MgNi4O8 (space group R-3m) was studied in r2SCAN+U, where its lowest thermal expansion in any direction at 300 K by r2SCAN+U equals 5.2 10⁻⁶/K and its highest thermal expansion in any direction at 300 K by r2SCAN+U equals 9.8 10⁻⁶/K.